First-principles data

According to PBEsol, orthorhombic Mg2FeGa3 intermetallic [Cmcm] has a lowest optical phonon at the zone centre (negative if imaginary) of 75.47 cm⁻¹.